Simulation summary

Within PET-OMAD-S (machine-learned potential), Ag7AuGe2Sb [Cm] is found to have a volume of 17.5 A^3/atom.
Within DFT-r2SCAN, PdCu2Au2 intermetallic [C2/m] is found to have a volume of 14.7 A^3/atom.